Simulation summary

tetragonal CrF6Na4 in P4/mmm, tetragonal by r²SCANh => calculated least direct gap 2.87 eV, density 2.35 g/cm³
cubic CuNaTe in F-43m, cubic by DFT-HSE06 => calculated least direct gap 1.70 eV, calculated band gap with spin-orbit coupling 1.46 eV
orthorhombic Ge8MgRb6 in Fmm2, orthorhombic by DFT-HSE06 => calculated least direct gap 1.63 eV, calculated band gap with spin-orbit coupling 1.63 eV, density 3.55 g/cm³, energy above competing phases -16 meV/atom
tetragonal MnO4Si in I41md, tetragonal by DFT-HSE06 => calculated least direct gap 2.84 eV, density 4.83 g/cm³, energy above competing phases 104 meV/atom